Simulation summary

At the vdW-DF-cx level, the neutral point defect Vac$_{Rh}$ in LaRhScSi$_2$ (I$\bar{4}$m2, #119) (cell size N$_{atoms}$ = 25) shows a DOS near E$_F$ (about ±0.4 eV) of 0.458 states/eV per atom. At the DFT-PBEsol level, Al$_2$Co$_3$Hf (P$\bar{3}$m1, #164) shows a DOS near E$_F$ (about ±0.4 eV) of 0.552 states/eV per atom, an electron spin polarization in an energy window around E$_F$ of 25.61 % and a highest spin moment of any atom of 0.432 μB. According to DFT-HSE06, Cu$_5$Sn (R32, #155) has a DOS near E$_F$ (about ±0.4 eV) of 0.227 states/eV per atom. According to DFT-r2SCAN, the neutral point defect Vac$_{Fe}$ (next to 2 Fe, 6 Ga and 3 Mo) in FeGaMo (P$\bar{6}$2m, #189) (cell size N$_{atoms}$ = 27) (remark: doubtful) has a DOS near E$_F$ (about ±0.4 eV) of 0.572 states/eV per atom, an electron spin polarization in an energy window around E$_F$ of 0.14 %, a total spin magnetic moment of the cell of 6.685 μB and a highest spin moment of any atom of 2.105 μB.